First-principles data

formula & symmetry & functional & density of states at the Fermi level [per eV per atom] \\
\hline
TiPtZn intermetallic & P-3m1 & r2SCAN meta-GGA & 0.30 \\
YbNi3Ga2 intermetallic & P6/mmm & r2SCAN meta-GGA & 0.90 \\
Sr2Mg2Ni15 intermetallic & R-3m & r2SCAN meta-GGA & 0.96 \\
VPd2Au5 intermetallic & Pbam & r2SCAN meta-GGA & 0.33 \\
Ta2NbFe3 intermetallic & P4/mmm & r2SCAN meta-GGA & 0.67 \\
Hf2Au6Zn & C2/m & r2SCAN meta-GGA & 0.33 \\
Co2HfIn & P4/mmm & r2SCAN meta-GGA & 0.45 \\
ordered Ta1.5Nb1.5Sb & Pmm2 & r2SCAN meta-GGA & 0.31 \\
MoCrSi4 & C2/m & r2SCAN meta-GGA & 0.070 \\
Ti2Pd4Au3 intermetallic & C2/m & r2SCAN meta-GGA & 0.53 \\
PdAl7 intermetallic & Cmcm & r2SCAN meta-GGA & 0.33 \\
GeHfS & I4/mmm & r2SCAN meta-GGA & 0.25 \\
IrAg2Sn8 intermetallic & P-1 & r2SCAN meta-GGA & 0.40 \\
MnPt12Zn3 intermetallic & P4/mmm & r2SCAN meta-GGA & 0.77 \\
Y3Pd3Cu & Imm2 & r2SCAN meta-GGA & 0.47 \\
LaMg2GaGe (lanthanum magnesium gallium germanide) & I4mm & r2SCAN meta-GGA & 0.39 \\
Cu3Sn intermetallic & Cmcm & r2SCAN meta-GGA & 0.23 \\
VCoPt6 & P4/mmm & r2SCAN meta-GGA & 0.84 \\
Mg3Sn5 intermetallic & P4/mmm & r2SCAN meta-GGA & 0.46 \\
Ag4AuSe2 (silver gold selenide) & Cc & r2SCAN meta-GGA & 0.34 \\
Ba2Pt3AgZn4 intermetallic & P-4m2 & r2SCAN meta-GGA & 0.36 \\
Nb10Ge7 & P-3m1 & r2SCAN meta-GGA & 0.44 \\
Hf9Mo4S & P63/mmc & r2SCAN meta-GGA & 0.69 \\
Fe2Pt8Ag intermetallic & C2/m & r2SCAN meta-GGA & 0.65 \\